compound  symmetry  method  remark  bulk modulus B0 [GPa]
GdCuMnGe2  I-4m2  PBEsol  -  106
PbSi₆C  No. 111  MACE-MPA-0 (machine-learned potential)  doubtful: it relaxed to a cell whose proportions differ from the given one's by over 8%  77